Simulation summary

zinc-blende GaP [F-43m]; PET-MAD-S 1.6 (machine-learned potential); polycrystalline longitudinal sound velocity 5.908 km s⁻¹; transverse elastic wave velocity in the polycrystal 3.467 km s⁻¹; Debye temperature ΘD from the average sound velocity 420.0 K; vs lab value: longitudinal speed of sound 6.32 km/s (298 K), transverse speed of sound 3.75 km/s, Debye temperature 446 K (sphalerite)
CoFeMn(11-20) surface [P3m1], 4.8 Å film; LDA (remark: doubtful); calculated band-gap energy 0.0 eV